Calculated properties

formula, symmetry, theory, remark, result
Ti4Be2O, Fd-3m, r2SCAN, -, V/N 12 Å³ per atom
Fm-3m aluminum(110) on R-3m SrNiF6(11-20), -, r²SCAN+rVV10, this method failed a lab check: work of separation, work per unit area to separate the interface into two free surfaces 4.24 J/m²
Fm-3m Co2MnSi(110) on P4/nmm neodymium oxychloride (001), -, r²SCAN+rVV10, this method failed a lab check: work of separation, work per unit area to separate the interface into two free surfaces 0.363 J/m²
F-43m gallium phosphide (110)/R3c BiAlO3(11-20) heterojunction, -, r²SCAN+rVV10 with HSE06 band edges, -, VBM of GaP relative to BiAlO3 2.21 eV; CBM of GaP relative to BiAlO3 0.745 eV
TiTaC, Pnma, r2SCAN, -, formation energy per atom -0.7 eV atom⁻¹
I-42d CuAlS2(101) on I-42d AgGaS2(110), -, r²SCAN+rVV10 with HSE06 band edges, -, VBM of CuAlS2 relative to AgGaS2 0.330 eV; CBM of CuAlS2 relative to AgGaS2 1.19 eV
P6_3/mmc molybdenum disulfide (0001)/P4_2/mnm titanium dioxide (101) heterojunction, -, r²SCAN+rVV10 with HSE06 band edges, -, VBM of MoS2 relative to TiO2 1.75 eV; CBM of MoS2 relative to TiO2 -0.183 eV
"Fm-3m lithium chloride (100)/Immm Rb2PtS2(011) heterojunction, coincidence cell 2", -, r²SCAN+rVV10 with HSE06 band edges, -, VBM of LiCl relative to Rb2PtS2 -3.16 eV; CBM of LiCl relative to Rb2PtS2 2.33 eV
Fm-3m TiN(100) on Im-3m Fe(100), -, r²SCAN+rVV10, -, work per unit area to separate the interface into two free surfaces 3.76 J/m²; shortest film–substrate distance 2.01 Å; contact potential difference -0.993 eV
Fm-3m lead sulfide (100) on Fm-3m magnesium oxide (100), -, r²SCAN+rVV10, -, work per unit area to separate the interface into two free surfaces 0.507 J/m²; shortest film–substrate distance 2.97 Å; potential step due to the interface dipole -0.195 eV
P2_1/c tricalcium tungstate (001) on Fd-3m silicon(110), -, r²SCAN+rVV10, -, work per unit area to separate the interface into two free surfaces 1.66 J/m²; shortest film–substrate distance 1.68 Å; potential step due to the interface dipole -2.96 eV
Ti2SnO, "P6_3/mmc, No. 194", r2SCAN, -, bulk modulus 142 GPa